First-principles data

Within PBEsol on HSE06 geometries, a pair made of a vacant Ga site and Sn at the Ga position in α-GaN (charge -1, spin 1/2, about C1 symmetry, nucleus: Ga with 4 N at 1.92 to 1.96 Å, 1.92 Å from the atom with the most spin, the higher in isotropic coupling's size of 2 such) is found to have a ⁶⁹Ga quadrupole coupling constant of 11.7 MHz and a N↑ − N↓ in the atom's Voronoi cell of -0.001 electrons. Co at the Ga position in monoclinic Ga2O3 (charge +1, spin 1/2, on the Ga site with 6 O at a mean 2.00 Å, about Cs symmetry, nucleus: Ga with 4 O at 1.83 to 1.91 Å, 3.4 Å from the atom with the most spin, mean of 2 alike) was studied in HSE06, where its ⁶⁹Ga quadrupole coupling constant equals 21.5 MHz, its ηQ equals 0.27 and its N↑ − N↓ in the atom's Voronoi cell equals 0.001 electrons. A pair made of the H interstitial and a vacant Ga site in ZnGaInO4 (space group P2/m, #10) (Ga and Zn ordered in rows, charge -1, spin 1/2, about C1 symmetry, nucleus: Ga with 5 O at 1.86 to 2.18 Å, 1.89 Å from the atom with the most spin) was studied in PBEsol on HSE06 geometries (remark: this charge is never the stable one), where its ⁶⁹Ga quadrupole coupling constant equals -9.61 MHz and its N↑ − N↓ in the atom's Voronoi cell equals -0.006 electrons.